{"formula": "bare Ge(100), with buckled dimers (p(2×2))", "case": "surface Ge atom (bonded to 3 Ge, and to Si of the adsorbate; 0.5 Å below the adsorbate-free surface's top heavy atom) beside reacted SiH2I2 (split into H2ISi (on Ge) and I (on Ge)), coverage 0.78 per nm²", "xc": "HSE06 ΔSCF on r2SCAN+rVV10 geometries", "remark": "its lab check passed, but had no case like this; a 3p hole stands in for the 3d one; other products may be lower", "BE(Ge 3d5/2) relative to E_vac of the surface prior to adsorption (single-line experimental calibration) [eV]": 34.04, "Ge 3d5/2 core-level shift with respect to the substrate line [eV]": 0.22}